DFT results

Mg6PtIn3 (Pnnm, #58) by DFT (r2SCAN) → d_NN(Mg–Pt) 2.64 Å, d_NN(Mg–In) 2.88 Å
ScIn3S6 (P21/m) by DFT (r2SCAN) → d_NN(In–S) 2.52 Å, d_NN(Sc–S) 2.60 Å
BaPd2GaAl2 (Cmcm, #63) by DFT (r2SCAN) → d_NN(Pd–Al) 2.53 Å, d_NN(Pd–Ga) 2.66 Å, d_NN(Ba–Al) 3.41 Å
Y3Mg3Ag2Au (P-62m, #189) by DFT (r2SCAN) → d_NN(Mg–Au) 2.79 Å, d_NN(Mg–Ag) 2.93 Å, d_NN(Y–Au) 3.09 Å